First-principles data

Compound & Symmetry & Case & Theory & Result & lab value \\
\hline
Li₅PS₄Cl₂ & Amm2 & +1% biaxial strain in the (001) plane & GW (G0W0@PBE) & calculated smallest direct gap 4.783 eV & - \\
α-MoB & - & - & DFT-PBE & lattice constant a 3.123 Å; lattice constant c 17.00 Å; density 8.554 g/cm³; mean distance to the nearest neighbour 2.094 Å & a = 3.11 Å (MoB type), density = 8.77 g/cm³ (α, tetragonal, theoretical density) \\
MoReTe4 & P-6m2 & - & DFT-PBE & density of states within about 0.2 eV of the Fermi level 0.522 states/eV per atom; spin polarisation near the Fermi level 35.11 %; largest spin moment on one atom 0.540 μB & - \\
wurtzite GaAs & P63mc & -1.5% uniaxial strain along [11-20] & HSE06@PBE & calculated band gap 1.3 eV & unstrained GaAs (phase not stated): band gap = 1.4 eV (n+ layer, rounded value) \\